Simulation summary

DFT-PBEsol gives TiV2Si2C5 [P3m1] (on the lattice of TiNb2Si2C5) a theoretical band gap of 0.0 eV.
DFT-HSE06 gives ordered Si0.5Sn0.5 [Imm2] (under uniaxial strain of -4.5% in the [001] direction, other dimensions fixed) a theoretical band gap of 0.2 eV.
SCAN0 predicts that ordered Hg0.5Zn0.5S [Pmc2_1] has a theoretical band gap of 2.4 eV.
RS-DDH predicts that ordered Mg0.5Zn0.5Se [P-4m2] ((4+4) SL) has a theoretical band gap of 2.9 eV.